Calculated properties

| compound | case | theory | remark | energy of the heaped or upright form less the flat-lying form [eV] |
|---|---|---|---|---|
| W_3 on NH-terminated TiN(111), NH filling every site of the next N layer | unreacted with the surface | r2SCAN+rVV10 | this method missed its lab check; rests on an intact structure that is metastable against reacting with the surface; an idealized termination | -3.29 |
| a 5-atom Ag cluster on α-cristobalite SiO2(101) with 4.9 single silanols per nm² | unreacted with the surface | r2SCAN+rVV10 | this method missed its lab check; the flat form isn't level | 0.00 |